Simulation summary

When the Al₃Ru₄B₂(1 1 0) surface (space group #123) is calculated with r2SCAN, the E_ad (intact H₂O, r2SCAN) is -0.70 eV.

We ran r²SCAN, against HSE06's band edges on Cu at the Hg position in Cd₂HgO₃ (space group #166) and found that its acceptor level position above E_v is 1.17 eV and its depth of the deepest CTL from the closest band edge is 0.14 eV.

When Sc2Hf2N3 (space group C2/m) is calculated with r²SCAN+rVV10, the elongation of the Wulff shape is 1.02, the equilibrium crystal shape (ECS) flatness is 1.09, the fractional area of the dominant set of symmetry-equivalent faces on the Wulff polyhedron is 61.4 %, the average surface energy of the equilibrium crystal shape is 1.89 J/m^2, the energy of formation for a particle 5 nanometres in size is -1.643 eV/atom and the sphericity Ψ of the equilibrium particle shape is 0.84.

We ran r2SCAN on Al₄Y₃ (space group #63) and found that its magnetic moment is 0.00 μB per atom.